Within LAK, MoNb2N3 (P-6m2) (+3% uniaxial strain along [1-100]) is found to have a density of states within about 0.4 eV of the Fermi energy of 0.359 states/eV per atom.
As measured, unstrained NiO (rock salt, Fm-3m) has an ordered moment of 2 μB (for Ni). Within PBE+rVV10L, NiO (Cmce) (on the lattice of SnO) is found to have a density of states within about 0.4 eV of the Fermi energy of 0.704 states/eV per atom, a spin polarization near the Fermi level of -76.41 % and a largest atomic spin magnetic moment of 1.480 μB.
Pb3PtP2 (P1) was studied in LAK, where its density of states within about 0.4 eV of the Fermi energy equals 0.301 states/eV per atom.
Within PBEsol, ordered Si0.5Sn0.5 (Cm) (+2% biaxial strain in the (001) plane) (remark: doubtful) is found to have a density of states within about 0.4 eV of the Fermi energy of 0.426 states/eV per atom and an energy difference ΔE with respect to the unstrained lattice of 3.304 meV/atom.